{"compound": "Cu2CdGeTe2Se2", "space_group": "Fmm2", "system": "Sb on Ge's site", "method": "r²SCAN+rVV10 with HSE06 band edges", "emission width at 300 K (hole capture at charge 0) [eV]": 0.21}
{"compound": "HfZr3O8", "space_group": "I-42m", "system": "interstitial Zr", "method": "r²SCAN with HSE06 band edges", "remark": "further charges may be stable", "emission width at 300 K (hole capture at charge +2) [eV]": 0.51}
{"compound": "orthorhombic Zr2WO4(PO4)2", "system": "cobalt incorporated on the zirconium sublattice (CoZr)", "method": "r²SCAN with HSE06 band edges", "remark": "further charges may be stable", "emission width at 300 K (hole capture at charge -2) [eV]": 0.69}
{"compound": "Ga2TeS2", "space_group": "I4_1md, tetragonal", "system": "tellurium-on-sulfur antisite (TeS)", "method": "r²SCAN+rVV10 with HSE06 band edges", "emission width at 300 K (hole capture at charge -2) [eV]": 0.39}
{"compound": "Al17O21N3", "space_group": "P1, triclinic", "system": "nitrogen self-interstitial (N_i)", "method": "r²SCAN with HSE06 band edges", "remark": "further charges may be stable", "emission width at 300 K (hole capture at charge -1) [eV]": 0.88}
{"compound": "C12H16CaK2N12O16", "space_group": "C2/m, monoclinic", "system": "vacancy on the oxygen sublattice (VO), Wyckoff position 4h (0, 0.39, 0.5)", "method": "r²SCAN+rVV10 with HSE06 band edges", "remark": "further charges may be stable", "emission width at 300 K (electron capture at charge +1) [eV]": 1.31}
{"compound": "AgAuO2", "space_group": "P2_1/c, monoclinic", "system": "silver-on-gold antisite (AgAu)", "method": "r²SCAN with HSE06 band edges", "remark": "further charges may be stable", "emission width at 300 K (hole capture at charge -1) [eV]": 0.24}
{"compound": "Ruddlesden-Popper SrLa2Al2O7", "space_group": "I4/mmm", "system": "O vacancy, site 2b at 0 0 0.5", "method": "r²SCAN with HSE06 band edges", "remark": "further charges may be stable", "emission width at 300 K (hole capture at charge +1) [eV]": 0.72}
{"compound": "MgCd2S3", "space_group": "Imm2, orthorhombic", "system": "cadmium-on-sulfur antisite (CdS), 2b site (0, 0.5, 0.27)", "method": "r²SCAN with HSE06 band edges", "emission width at 300 K (electron capture at charge +3) [eV]": 0.45}
{"compound": "Dy2O3", "space_group": "Ia-3", "system": "interstitial Cr", "method": "r²SCAN with HSE06 band edges", "remark": "further charges may be stable", "emission width at 300 K (hole capture at charge +2) [eV]": 0.76}
{"compound": "high-temperature monoclinic BiPO4", "system": "tin incorporated on the bismuth sublattice (SnBi)", "method": "r²SCAN with HSE06 band edges", "remark": "further charges may be stable", "emission width at 300 K (electron capture at charge 0) [eV]": 0.74}
{"compound": "CsErZnSe3", "space_group": "Cmcm, orthorhombic", "system": "vacancy on the erbium sublattice (VEr)", "method": "r²SCAN+rVV10 with HSE06 band edges", "remark": "further charges may be stable", "emission width at 300 K (electron capture at charge -2) [eV]": 0.38}
{"compound": "Ti3Sn7O20", "space_group": "Cmmm, orthorhombic", "system": "chromium incorporated on the tin sublattice (CrSn), Wyckoff position 4l (0, 0.5, 0.1)", "method": "r²SCAN with HSE06 band edges", "emission width at 300 K (electron capture at charge 0) [eV]": 0.61}
{"compound": "columbite-type MgV2O6", "system": "magnesium self-interstitial (Mg_i)", "method": "r²SCAN with HSE06 band edges", "remark": "further charges may be stable", "emission width at 300 K (hole capture at charge +1) [eV]": 0.45}
{"compound": "In3AlP4", "space_group": "P-43m, cubic", "system": "vacancy on the phosphorus sublattice (VP)", "method": "r²SCAN with HSE06 band edges", "remark": "further charges may be stable", "emission width at 300 K (hole capture at charge -1) [eV]": 0.37}
{"compound": "wurtzite AlN", "space_group": "P63mc", "system": "P on N's site", "method": "HSE06", "remark": "further charges may be stable", "emission width at 300 K (electron capture at charge +1) [eV]": 0.58}
{"compound": "CaP2O6", "space_group": "Cc", "system": "Na on Ca's site, site 4a at 0 0.05 0", "method": "r²SCAN with HSE06 band edges", "remark": "further charges may be stable", "emission width at 300 K (electron capture at charge 0) [eV]": 0.94}
{"compound": "monoclinic AlNbO4", "system": "vacancy on the oxygen sublattice (VO), lattice site 4i, frac. coords [0.37, 0, 0.81]", "method": "r²SCAN with HSE06 band edges", "emission width at 300 K (hole capture at charge +1) [eV]": 0.69}
{"compound": "BaPd2S4", "space_group": "P21/m", "system": "S vacancy, site 2e at 0.8 0.25 0.51", "method": "r²SCAN with HSE06 band edges", "emission width at 300 K (electron capture at charge +1) [eV]": 0.36}
{"compound": "3R-CuAlO2", "system": "oxygen self-interstitial (O_i)", "method": "r²SCAN with HSE06 band edges", "emission width at 300 K (hole capture at charge -1) [eV]": 0.39}
{"compound": "Ba2GaNbO6", "space_group": "Fm-3m", "system": "V on Nb's site", "method": "r²SCAN with HSE06 band edges", "emission width at 300 K (hole capture at charge -1) [eV]": 0.61}
{"compound": "akimotoite (MgSiO3)", "space_group": "R-3", "system": "Al on Si's site", "method": "r²SCAN with HSE06 band edges", "remark": "further charges may be stable", "emission width at 300 K (electron capture at charge 0) [eV]": 0.84}
{"compound": "Ca2Hf7O16", "space_group": "R-3, rhombohedral", "system": "calcium-on-hafnium antisite (CaHf), 18f site, fractional coordinates 0.0, 0.37, 0.89", "method": "r²SCAN with HSE06 band edges", "remark": "further charges may be stable", "emission width at 300 K (electron capture at charge -1) [eV]": 0.72}
{"compound": "wolframite-type MgMoO4", "space_group": "P2/c, monoclinic", "system": "cobalt incorporated on the magnesium sublattice (CoMg)", "method": "r²SCAN with HSE06 band edges", "remark": "further charges may be stable", "emission width at 300 K (electron capture at charge +1) [eV]": 0.55}